compound  case  theory  remark  result
bare W(110)  reaction C4H9S* + H2 → BuSH + H* at a full inhibitor layer of butanethiol (bound by BuSH → C4H9S* + ½ H2; 6.1 per nm²), 1.48 nm² cell, gas at 10 Pa  transition-state theory on r2SCAN+rVV10  this method missed its lab check on layers' densities and losses; a higher saddle may lie on the way; a lower path may exist; the loss may only thin the layer  log10 of the net rate per site in s⁻¹, ignoring competing reactions (150 °C) -20.8; log10 of the net rate per site in s⁻¹, ignoring competing reactions (250 °C) -13.3; log10 of the net rate per site in s⁻¹, ignoring competing reactions (350 °C) -9.1; log10 of the net rate per site in s⁻¹, ignoring competing reactions (450 °C) -6.7
amorphous HfO₂ surface with an OH density of 6.7 nm⁻²  reaction O-H* + LaCp3 → O-La(C5H5)2* + CpH (LaCp3 = tris(cyclopentadienyl)lanthanum) at a full inhibitor layer of butanethiol (bound by BuSH + OH* → C4H9S* + H2O; 3.3 per nm²), 1.19 nm² supercell, gas pressure 10 Pa  transition-state theory on optB88-vdW//r2SCAN+rVV10  not checked against measurements; one patch of a glass that a learned potential made; the inhibitors move aside, over an unknown barrier; with estimated vibrations  log10 of the net rate per site in s⁻¹, ignoring competing reactions (150 °C) -7.2; log10 of the net rate per site in s⁻¹, ignoring competing reactions (250 °C) -5.2; log10 of the net rate per site in s⁻¹, ignoring competing reactions (350 °C) -4.7
amorphous Si3N4 with 4.3 NH2 and 4.3 NH per nm², carrying the product of N-H* + Ru(EtCp)(NC4H4) → N-Ru(EtCp)* + pyrrole  reaction Ru(EtCp)* + H2 → RuH* + EtCpH, 1.16 nm² cell, gas at 10 Pa  transition-state theory on rev-vdW-DF2//r2SCAN+rVV10  not checked against measurements; a lower path may exist; its edge-sharing tetrahedra may be unusually reactive; one patch of a glass that a learned potential made; the precursor's own reaction is doubtful; the product can fall back, so it assumes a further step that takes 1 s; the saddle covers only part of the step; the slab has a lower form; with estimated vibrations  log10 of the net rate per site in s⁻¹, ignoring competing reactions (150 °C) -19.3; log10 of the net rate per site in s⁻¹, ignoring competing reactions (250 °C) -17.8; log10 of the net rate per site in s⁻¹, ignoring competing reactions (350 °C) -16.2; log10 of the net rate per site in s⁻¹, ignoring competing reactions (450 °C) -13.0
clean Ru(0001) surface  reaction Hf(NMe2)4 → C8H23HfN4* + H* (by C-H scission; Hf(NMe2)4 = tetrakis(dimethylamido)hafnium) at a full inhibitor layer of butylsilane (bound by SiH3(nBu) → SiC4H10* + H2; 6.3 per nm²), less one molecule per cell,, 1.57 nm² supercell, gas pressure 10 Pa  transition-state theory on rev-vdW-DF2//r2SCAN+rVV10  not checked against measurements; a surface atom is drawn up, over an unknown barrier; from a constrained structure, not a true saddle; the final products' energy is unknown; the reference layer relaxed to a lower form; with estimated vibrations  log10 of the net rate per site in s⁻¹, ignoring competing reactions (150 °C) -69.7; log10 of the net rate per site in s⁻¹, ignoring competing reactions (250 °C) -57.7; log10 of the net rate per site in s⁻¹, ignoring competing reactions (350 °C) -49.5
clean Cu(111) surface  reaction [C6H5O]* + HfCl4 → Cl* + [C6H5O]HfCl3 at a full inhibitor layer of phenol (bound by phenol → C6H5O* + ½ H2; 4.7 per nm²), less one molecule per cell,, 1.48 nm² supercell, gas pressure 10 Pa  transition-state theory on optB88-vdW//r2SCAN+rVV10  not checked against measurements; no saddle was found; the products lie above the transition state; with estimated vibrations  log10 of the net rate per site in s⁻¹, ignoring competing reactions (150 °C) 4.2; log10 of the net rate per site in s⁻¹, ignoring competing reactions (250 °C) 4.1; log10 of the net rate per site in s⁻¹, ignoring competing reactions (350 °C) 4.1
clean Mo(110) surface  reaction MoCl5 → MoCl4* + Cl* at a full inhibitor layer of CF3C2H4SH (bound by CF3C2H4SH → C3H4SF3* + ½ H2; 5.9 per nm²), 1.54 nm² supercell, gas pressure 10 Pa  transition-state theory on r2SCAN+rVV10  not checked against measurements; from a constrained structure, not a true saddle; the final products' energy is unknown; the top may be a constrained point on the way into the layer; with estimated vibrations  log10 of the net rate per site in s⁻¹, ignoring competing reactions (250 °C) -43.9; log10 of the net rate per site in s⁻¹, ignoring competing reactions (400 °C) -34.4; log10 of the net rate per site in s⁻¹, ignoring competing reactions (550 °C) -28.2
amorphous Al2O3 with 7.2 F per nm²  reaction F* + HfCl4 → Cl* + HfFCl3 at a full inhibitor layer of aniline (bound by aniline → aniline*; 0.9 per nm²), 1.11 nm² cell, gas at 10 Pa  transition-state theory on HSE06-D3(BJ)//r2SCAN+rVV10  not checked against measurements; in the adsorbed product the ligand only bridges to the surface; one patch of a glass that a learned potential made; the slab has a lower form; with estimated vibrations  log10 of the net rate per site in s⁻¹, ignoring competing reactions (150 °C) 2.4; log10 of the net rate per site in s⁻¹, ignoring competing reactions (250 °C) 4.1; log10 of the net rate per site in s⁻¹, ignoring competing reactions (350 °C) 4.0
amorphous SiO₂ surface with an OH density of 4.1 nm⁻²  reaction O-H* + Mn(iPr-amd)2 → O-Mn(iPr-amd)* + HiPr-amd (Mn(iPr-amd)2 = bis(N,N'-diisopropylacetamidinato)manganese) at a full inhibitor layer of (dimethylamino)trimethylsilane (bound by SiMe3(NMe2) + H* → SiC3H9* + C2H7N; 2.8 per nm²), less one molecule per cell,, 1.45 nm² supercell, gas pressure 10 Pa  transition-state theory on optB88-vdW//r2SCAN+rVV10  not checked against measurements; crowded by its periodic images; one patch of a glass that a learned potential made; the slab has a lower form; with estimated vibrations  log10 of the net rate per site in s⁻¹, ignoring competing reactions (150 °C) 1.8; log10 of the net rate per site in s⁻¹, ignoring competing reactions (250 °C) 0.4; log10 of the net rate per site in s⁻¹, ignoring competing reactions (350 °C) -0.6
clean Co(0001) surface  reaction [C2H3O2]* + CoCp2 → C5H5* + [C2H3O2]Co(C5H5)* (CoCp2 = bis(cyclopentadienyl)cobalt) at a full inhibitor layer of acetic acid (bound by AcOH → C2H3O2* + ½ H2; 6.8 per nm²), less one molecule per cell,, 1.47 nm² supercell, gas pressure 10 Pa  transition-state theory on rev-vdW-DF2//r2SCAN+rVV10  not checked against measurements; an unconfirmed saddle; its electronic state is in doubt; the product can fall back, so it assumes a further step that takes 1 s; with estimated vibrations  log10 of the net rate per site in s⁻¹, ignoring competing reactions (150 °C) -18.0; log10 of the net rate per site in s⁻¹, ignoring competing reactions (250 °C) -17.1; log10 of the net rate per site in s⁻¹, ignoring competing reactions (350 °C) -16.4
(0001)-oriented wurtzite ZnO with a hydroxyl-terminated surface carrying 5.6 bridged OH groups/nm²  reaction O-[C3H9Si]* + Hf(NMe2)4 → O-Hf(NMe2)3* + [C3H9Si]NMe2 (Hf(NMe2)4 = tetrakis(dimethylamido)hafnium) at a full inhibitor layer of (dimethylamino)trimethylsilane (bound by SiMe3(NMe2) + H* → SiC3H9* + C2H7N; 2.8 per nm²), 1.44 nm² supercell, gas pressure 10 Pa  transition-state theory on HSE06-D3(BJ)//r2SCAN+rVV10  not checked against measurements; a higher saddle may lie on the way; from a constrained structure, not a true saddle; the polar slab has an unscreened field; the separated products may be too high; with estimated vibrations  log10 of the net rate per site in s⁻¹, ignoring competing reactions (150 °C) -38.0; log10 of the net rate per site in s⁻¹, ignoring competing reactions (250 °C) -32.2; log10 of the net rate per site in s⁻¹, ignoring competing reactions (350 °C) -28.3
uncovered cubic TaN(100) in a distorted form  reaction Hf(NMe2)4 → Hf(NMe2)3* + NMe2* (Hf(NMe2)4 = tetrakis(dimethylamido)hafnium) at a full inhibitor layer of aniline (bound by aniline → C6H6N* + ½ H2; 3.9 per nm²), less one molecule per cell,, 1.54 nm² supercell, gas pressure 10 Pa  transition-state theory on optB88-vdW//r2SCAN+rVV10  not checked against measurements; a structure isn't fully relaxed; an upper limit; from a constrained structure, not a true saddle; its electronic state is in doubt; the final products' energy is unknown; the ideal slab's distortion is peculiar to this cell; the true top may be higher; with estimated vibrations  log10 of the net rate per site in s⁻¹, ignoring competing reactions (150 °C) -31.4; log10 of the net rate per site in s⁻¹, ignoring competing reactions (250 °C) -26.7; log10 of the net rate per site in s⁻¹, ignoring competing reactions (350 °C) -23.5
a-Ta₂O₅ (4.7 OH nm⁻²) bearing O-Mo(C₆H₆)(C₆H₆·H)* from O-H* + Mo(C₆H₆)₂ → O-Mo(C₆H₆)(C₆H₆·H)*  reaction Mo(C6H6)(C6H6·H)* + H2 → MoH(C6H6)(C6H6·H)* + H* (with that H on an atom that held the fragment), 1.27 nm² supercell, gas pressure 10 Pa  transition-state theory on ωB97M-V//r2SCAN+rVV10  not checked against measurements; a by-product's leaving isn't counted; a lower path may exist; a product has no bond to the surface, and might desorb; one patch of a glass that a learned potential made; other bonds change too; the product can fall back, so it assumes a further step that takes 1 s; the slab has a lower form; with estimated vibrations  log10 of the net rate per site in s⁻¹, ignoring competing reactions (150 °C) -11.6; log10 of the net rate per site in s⁻¹, ignoring competing reactions (250 °C) -10.8; log10 of the net rate per site in s⁻¹, ignoring competing reactions (350 °C) -10.7; log10 of the net rate per site in s⁻¹, ignoring competing reactions (450 °C) -10.6
bare Pt(111)  reaction MoCl5 → MoCl4* + Cl* at a full inhibitor layer of butanethiol (bound by BuSH → C4H9S* + ½ H2; 5.4 per nm²), less one molecule per cell,, 1.67 nm² cell, gas at 10 Pa  transition-state theory on optB88-vdW//r2SCAN+rVV10  not checked against measurements; from a constrained structure, not a true saddle; the inhibitors move aside, over an unknown barrier; the product can fall back, so it assumes a further step that takes 1 s; with estimated vibrations  log10 of the net rate per site in s⁻¹, ignoring competing reactions (250 °C) 0.4; log10 of the net rate per site in s⁻¹, ignoring competing reactions (400 °C) -2.6; log10 of the net rate per site in s⁻¹, ignoring competing reactions (550 °C) -4.6
bare NiAl(110) surface  reaction Ru(dmbd)(CO)3 → C9H9O3Ru* + H* (by C-H scission; Ru(dmbd)(CO)3 = tricarbonyl(2,3-dimethylbutadiene)ruthenium), 0.92 nm² supercell, gas pressure 10 Pa  transition-state theory on rev-vdW-DF2//r2SCAN+rVV10  this method missed its lab check on sticking probabilities; assumes that the H is carried off; other bonds change too; the adsorbed molecule has a nearly broken bond; with estimated vibrations  log10 of the net rate per site in s⁻¹, ignoring competing reactions (150 °C) -1.1; log10 of the net rate per site in s⁻¹, ignoring competing reactions (250 °C) -1.6; log10 of the net rate per site in s⁻¹, ignoring competing reactions (350 °C) -1.9; log10 of the net rate per site in s⁻¹, ignoring competing reactions (450 °C) -2.1
wz-CoO(0001) with 5.7 bridging OH nm⁻², as a model of the native oxide on cobalt  reaction HfCl4 → HfCl3* + Cl* at a full inhibitor layer of 3-hexyne (bound by hexyne + H* → C6H11*; 2.8 per nm²), 1.40 nm² supercell, gas pressure 10 Pa  transition-state theory on r2SCAN+rVV10  not checked against measurements; from a constrained structure, not a true saddle; in the adsorbed product the ligand only bridges to the surface; the product can fall back, so it assumes a further step that takes 1 s; the top may be a constrained point on the way into the layer; the top of the way in, as none of the reaction's own was located; with estimated vibrations  log10 of the net rate per site in s⁻¹, ignoring competing reactions (150 °C) -6.2; log10 of the net rate per site in s⁻¹, ignoring competing reactions (250 °C) -7.5; log10 of the net rate per site in s⁻¹, ignoring competing reactions (350 °C) -8.3
amorphous TiO₂ surface with an OH density of 4.1 nm⁻²  reaction O-H* + Ru(dmpd)2 → O-Ru(dmpd)* + Hdmpd (Ru(dmpd)2 = bis(2,4-dimethylpentadienyl)ruthenium), 1.46 nm² supercell, gas pressure 10 Pa  transition-state theory on rev-vdW-DF2//r2SCAN+rVV10  this method missed its lab check on sticking probabilities; an upper limit; one patch of a glass that a learned potential made  log10 of the net rate per site in s⁻¹, ignoring competing reactions (150 °C) 1.6; log10 of the net rate per site in s⁻¹, ignoring competing reactions (250 °C) 1.3; log10 of the net rate per site in s⁻¹, ignoring competing reactions (350 °C) 0.8
unpassivated, adsorbate-free p(2x2) Ge(100) with asymmetric surface dimers  reaction SiCl4 → SiCl3* + Cl*, 1.28 nm² supercell, gas pressure 10 Pa  transition-state theory on optB88-vdW//r2SCAN+rVV10  r2SCAN+rVV10 missed its lab check on sticking probabilities; a lower path may exist  log10 of the net rate per site in s⁻¹, ignoring competing reactions (150 °C) -0.3; log10 of the net rate per site in s⁻¹, ignoring competing reactions (250 °C) -0.2; log10 of the net rate per site in s⁻¹, ignoring competing reactions (350 °C) -0.2
bare TiN(100) surface  reaction Mn(iPr-amd)2 → Mn(iPr-amd)* + iPr-amd* (Mn(iPr-amd)2 = bis(N,N'-diisopropylacetamidinato)manganese), 1.78 nm² supercell, gas pressure 10 Pa  transition-state theory on optB88-vdW//r2SCAN+rVV10  r2SCAN+rVV10 missed its lab check on sticking probabilities; from a constrained structure, not a true saddle; the product can fall back, so it assumes a further step that takes 1 s; with estimated vibrations  log10 of the net rate per site in s⁻¹, ignoring competing reactions (150 °C) 3.6; log10 of the net rate per site in s⁻¹, ignoring competing reactions (250 °C) 4.1; log10 of the net rate per site in s⁻¹, ignoring competing reactions (350 °C) 4.0; log10 of the net rate per site in s⁻¹, ignoring competing reactions (450 °C) 2.2
amorphous MoO₃ surface bearing 4.1 OH groups per square nanometer, a model of the native oxide on Mo metal  reaction O-[C6H11]* + Hf(NMe2)4 → O-Hf(NMe2)3* + [C6H11]NMe2 (Hf(NMe2)4 = tetrakis(dimethylamido)hafnium) at a full inhibitor layer of 3-hexyne (bound by hexyne + H* → C6H11*; 2.7 per nm²), less one molecule per cell,, 1.46 nm² supercell, gas pressure 10 Pa  transition-state theory on rev-vdW-DF2//r2SCAN+rVV10  not checked against measurements; from a constrained structure, not a true saddle; its electronic state is in doubt; one patch of a glass that a learned potential made; with estimated vibrations  log10 of the net rate per site in s⁻¹, ignoring competing reactions (150 °C) -10.6; log10 of the net rate per site in s⁻¹, ignoring competing reactions (250 °C) -9.3; log10 of the net rate per site in s⁻¹, ignoring competing reactions (350 °C) -8.3
disordered RuO₂/Ru(0001) with 3.8 OH nm⁻², a stand-in for ruthenium's native oxide  reaction HfCp2Cl2 → Hf(C5H5)2Cl* + Cl* (HfCp2Cl2 = dichlorobis(cyclopentadienyl)hafnium), 1.57 nm² supercell, gas pressure 10 Pa  transition-state theory on r2SCAN+rVV10  this method missed its lab check on sticking probabilities; includes a rearrangement of the surface; no saddle was found; one patch of a glass that a learned potential made; the product can fall back, so it assumes a further step that takes 1 s  log10 of the net rate per site in s⁻¹, ignoring competing reactions (150 °C) 3.4; log10 of the net rate per site in s⁻¹, ignoring competing reactions (250 °C) 0.0; log10 of the net rate per site in s⁻¹, ignoring competing reactions (350 °C) -2.4; log10 of the net rate per site in s⁻¹, ignoring competing reactions (450 °C) -4.0
hydroxylated h-La₂O₃(0001) with 10.0 OH nm⁻²  reaction O-H* + Ru(tmm)(CO)3 → O-Ru(CO)3(tmm·H)* (Ru(tmm)(CO)3 = tricarbonyl(trimethylenemethane)ruthenium), 1.20 nm² supercell, gas pressure 10 Pa  transition-state theory on optB88-vdW//r2SCAN+rVV10  r2SCAN+rVV10 missed its lab check on sticking probabilities; includes a rearrangement of the surface; the product can fall back, so it assumes a further step that takes 1 s; the saddle may be that of another motion; the slab has a lower form; the surface has many forms, and lower ones may exist; with estimated vibrations  log10 of the net rate per site in s⁻¹, ignoring competing reactions (150 °C) -10.3; log10 of the net rate per site in s⁻¹, ignoring competing reactions (250 °C) -11.2; log10 of the net rate per site in s⁻¹, ignoring competing reactions (350 °C) -11.9; log10 of the net rate per site in s⁻¹, ignoring competing reactions (450 °C) -12.3
Si(100)-(2×1), with one H on each dimer atom, carrying the product of Mo(PhEt)2 → Mo(PhEt)* + PhEt (with further changes of bonds)  reaction MoH2(PhEt)* + H2 → MoH3(PhEt·H)*, 1.18 nm² supercell, gas pressure 10 Pa  transition-state theory on optB88-vdW//r2SCAN+rVV10  not checked against measurements; a lower path may exist; the precursor's own reaction is doubtful; the product can fall back, so it assumes a further step that takes 1 s  log10 of the net rate per site in s⁻¹, ignoring competing reactions (150 °C) -17.7; log10 of the net rate per site in s⁻¹, ignoring competing reactions (250 °C) -16.3; log10 of the net rate per site in s⁻¹, ignoring competing reactions (350 °C) -15.4; log10 of the net rate per site in s⁻¹, ignoring competing reactions (450 °C) -14.8
amorphous WO₃ with 4.1 OH/nm² (model of the native oxide on W)  reaction O-[C6H11]* + HfCl4 → O-HfCl3* + [C6H11]Cl at a full inhibitor layer of 3-hexyne (bound by hexyne + H* → C6H11*; 2.7 per nm²), less one molecule per cell,, 1.46 nm² supercell, gas pressure 10 Pa  transition-state theory on HSE06-D3(BJ)//r2SCAN+rVV10  not checked against measurements; from a constrained structure, not a true saddle; its electronic state is in doubt; one patch of a glass that a learned potential made; other bonds change too; with estimated vibrations  log10 of the net rate per site in s⁻¹, ignoring competing reactions (150 °C) -19.3; log10 of the net rate per site in s⁻¹, ignoring competing reactions (250 °C) -15.4; log10 of the net rate per site in s⁻¹, ignoring competing reactions (350 °C) -12.8
Si0.5Ge0.5(100)-(2×1), with one H on each dimer atom  reaction RuCp2 → Ru(C5H5)* + C5H5* (RuCp2 = bis(cyclopentadienyl)ruthenium), 1.22 nm² cell, gas at 10 Pa  transition-state theory on optB88-vdW//r2SCAN+rVV10  r2SCAN+rVV10 missed its lab check on sticking probabilities; a lower path may exist; one random arrangement of the alloy; other bonds change too; the product can fall back, so it assumes a further step that takes 1 s; the saddle covers only part of the step; with estimated vibrations  log10 of the net rate per site in s⁻¹, ignoring competing reactions (150 °C) -26.5; log10 of the net rate per site in s⁻¹, ignoring competing reactions (250 °C) -23.9; log10 of the net rate per site in s⁻¹, ignoring competing reactions (350 °C) -22.0; log10 of the net rate per site in s⁻¹, ignoring competing reactions (450 °C) -20.7
clean Ir(111) surface  reaction Ru(EtCp)2 → C14H17Ru* + H* (by C-H scission; Ru(EtCp)2 = bis(ethylcyclopentadienyl)ruthenium) at a full inhibitor layer of (dimethylamino)trimethylsilane (bound by SiMe3(NMe2) → SiC5H14N* + ½ H2; 1.9 per nm²), 1.59 nm² supercell, gas pressure 10 Pa  transition-state theory on r2SCAN+rVV10  not checked against measurements; assumes that the H is carried off; with estimated vibrations  log10 of the net rate per site in s⁻¹, ignoring competing reactions (150 °C) -7.4; log10 of the net rate per site in s⁻¹, ignoring competing reactions (250 °C) -6.5; log10 of the net rate per site in s⁻¹, ignoring competing reactions (350 °C) -5.8